DFT results

cubic sodium bromide (100)/hexagonal CaIn2P2(10-10) heterointerface
functional: r2SCAN+rVV10 with HSE06 band edges
valence-band offset (NaBr minus CaIn2P2): -4.56 eV
conduction-band offset (NaBr minus CaIn2P2): -0.361 eV